DFT results

LAK on r2SCAN geometries gives an O atom (bonded to 2 Ga and 1 Zn; 3.34 Å from the defect) at an O vacancy (charge 0; the missing O was bonded to 2 Ga and 1 Zn; nearest metals Ga at 1.4 Å, Ga at 1.6 Å, Zn at 2.2 Å, Ga at 3.3 Å and In at 3.3 Å) in underdense amorphous InGaZnO₄ of density 5.24 g/cm³ (remark: such values missed their lab check; a learned potential made the glass) a quadrupole coupling C_Q of ¹⁷O of 3.65 MHz.